Calculated properties

optB88-vdW on rev-vdW-DF2 geometries run on clean Rh(111), ordered monolayer of the amine C18H39N (R-NH2 → RNH2*, R = octadecyl), packing density 4.6 molecules/nm², 2 per supercell (remark: not checked against measurements; noisy by about 0.05 eV) finished: work function of the bare surface = 5.46 eV
rev-vdW-DF2 run on clean Al(111), ordered monolayer of the phosphonic acid C11H26NO3P (R-PO(OH)2 → RPO3H* + ½ H2, R = 11-aminoundecyl), packing density 4.84 molecules/nm², 1 per supercell (remark: not checked against measurements) finished: work function of the bare surface = 4.32 eV
BEEF-vdW on rev-vdW-DF2 geometries run on clean Cu(110), ordered monolayer of the phosphonic acid C18H39O3P (R-PO(OH)2 → RPO3H* + ½ H2, R = octadecyl), packing density 4.46 molecules/nm², 2 per supercell (remark: not checked against measurements) finished: work function of the bare surface = 4.65 eV
optB88-vdW on rev-vdW-DF2 geometries run on bare Ti(0001), ordered monolayer of the amine C8H19N (R-NH2 → RNH2*, R = octyl), 5.39 molecules per nm², 2 per cell (remark: not checked against measurements; r2SCAN+rVV10's magnetism here may be an artefact; noisy by about 0.05 eV) finished: work function of the bare surface = 4.58 eV